First-principles data

Task: estimate the DFT (PBEsol) result for Be2 Te3 Zn1 (Cc, #9).
Answer: formation energy per atom -0.4 eV/atom

Q: What does PET-OMat-S (machine-learned potential) give for Fe13 In3 (Amm2, #38)?
A: The formation energy per atom is 0.1 eV/atom.

Task: estimate the rev-vdW-DF2 result for a two-dimensional (2D) nanosheet of Mo1 S3 Te1 W1 (Pm, #6) (1L).
Answer: formation energy per atom -0.7 eV/atom

Task: estimate the SevenNet-l3i5 (machine-learned potential) result for Ba2 Ca1 O6 Ta1 (C2/m, #12).
Answer: formation energy per atom -2.8 eV/atom

Task: estimate the r²SCAN+D3(BJ) result for Ag1 Cu1 Ga2 Se4 (I$\bar{4}$, #82).
Answer: formation energy per atom -0.5 eV/atom

Task: estimate the DFT (PBEsol) result for Co5 Ni1 Pt6 (Immm, #71).
Answer: formation energy per atom -0.1 eV/atom

Q: What does DFT (r2SCAN) give for Al1 Ru1 Ta1 V1 (F$\bar{4}$3m, #216)?
A: The formation energy per atom is -0.6 eV/atom.

Task: estimate the DFT (LDA) result for Sc3 Zr1 (Pmmn, #59) (remark: doubtful: it includes the strain energy of another functional's geometry).
Answer: formation energy per atom 0.0 eV/atom

Q: What does DFT (r2SCAN) give for Ba2WO3F4 (Cc) (remark: doubtful: it includes the strain energy of another functional's geometry)?
A: The formation energy per atom is -3.4 eV/atom.

Task: estimate the vdW-DF-cx result for Cl2 Mn1 O2 Sn2 (C2/m, #12) (remark: not the ground state; doubtful: it includes the strain energy of another functional's geometry).
Answer: formation energy per atom -1.4 eV/atom

Task: estimate the hybrid DFT (HSE06) result for Bi2 Ga1 Hf3 Zr3 (P$\bar{6}$2m, #189) (remark: doubtful: it includes the strain energy of another functional's geometry).
Answer: formation energy per atom -0.5 eV/atom

Task: estimate the DFT (r2SCAN) result for Cu1 Mg3 Sr1 (P2$_{1}$/m, #11).
Answer: formation energy per atom 0.0 eV/atom

Q: What does hybrid DFT (HSE06) give for Co1 Ga1 Mn1 (I4mm, #107) (remark: doubtful: it includes the strain energy of another functional's geometry)?
A: The formation energy per atom is -0.2 eV/atom.

Q: What does rVV10 give for S4 Sb6 Se2 Te3 (Cm, #8)?
A: The formation energy per atom is -0.3 eV/atom.

Task: estimate the WC result for As1 Ga3 In2 Sb4 (Imm2, #44) (remark: doubtful: it includes the strain energy of another functional's geometry).
Answer: formation energy per atom -0.1 eV/atom

Task: estimate the r²SCAN+D3(BJ)-ATM result for B2 N1 P1 (Pmn2$_{1}$, #31).
Answer: formation energy per atom -0.4 eV/atom

Task: estimate the hybrid DFT (HSE06) result for ScRhGe (P-62m).
Answer: formation energy per atom -1.2 eV/atom

Task: estimate the SCAN+rVV10 result for Nb1 S1 Se5 W2 (Cm, #8) (remark: doubtful: it includes the strain energy of another functional's geometry).
Answer: formation energy per atom -0.7 eV/atom

Q: What does hybrid DFT (HSE06) give for N5 Sc6 (C2/m, #12)?
A: The formation energy per atom is -1.9 eV/atom.

Q: What does hybrid DFT (HSE06) give for Ag1 F2 Na1 (C2/m, #12)?
A: The formation energy per atom is -1.9 eV/atom.

Task: estimate the r²SCAN+rVV10 result for Fe1 H4 Rb2 (I4/mmm, #139) (remark: doubtful: it includes the strain energy of another functional's geometry).
Answer: formation energy per atom 0.0 eV/atom

Task: estimate the DFT (r2SCAN) result for Co4 Cu4 Ru1 (I4/mmm, #139).
Answer: formation energy per atom 0.2 eV/atom

Task: estimate the DFT (PBEsol) result for As3 Bi1 S7 Sn1 (Cm, #8).
Answer: formation energy per atom -0.2 eV/atom

Q: What does MACE-MPA-0 (machine-learned potential) give for O5 P1 Ru2 (I4$_{1}$/amd, #141)?
A: The formation energy per atom is -1.3 eV/atom.